formula, space group, method, result
tetragonal CsAuBr3 perovskite, -, r²SCAN+rVV10, Cs 5p PDOS per atom integrated over occupied states 6.0; band center ε_5p − E_VBM of occupied Cs states -7.52 eV; Au 5d PDOS per atom integrated over occupied states 9.4; band center ε_5d − E_VBM of occupied Au states -3.53 eV; Br 4p PDOS per atom integrated over occupied states 5.5; band center ε_4p − E_VBM of occupied Br states -2.38 eV
sodium lanthanum yttrium fluoride (Na2LaYF8), I-4m2, r²SCAN, principal EFG component V_zz at the F site 2.00 ×10²¹ V/m²; F-site field-gradient asymmetry parameter 0.48